crystal  space group  system  method  result
MgZr<sub>2</sub>As<sub>3</sub>Cl  P4/mmm  -  MACE-MPA-0 (machine-learned potential)  volume per atom 22 Å^3/atom
HfGeO4  Pmn21  -0.8% biaxial strain in the (001) plane  PBEsol  distance from Hf to its farthest first-shell neighbor 2.113 Å; ε<sub>⊥</sub> (normal to the (001) plane) 1.223 %